Within BLYP, Ca2AlTaO6 [P21/c] is found to have an ε∞ of 4.24.

Within HSE06+D3, Ba6BiB3S12 [No. 14] is found to have an enthalpy of formation of -1.66 eV/atom.